Crystal  Space group  Functional  High-frequency dielectric constant ε_∞  ε_ion  Refraction index  Birefringence δ  Reflectance R (hν < E_g)  High-frequency polarizability α_∞ [Å³ per formula unit]
In4AsP3  P-43m  r²SCAN and r²SCAN+rVV10  10.3  2.90  3.20  0.000  0.275  37.7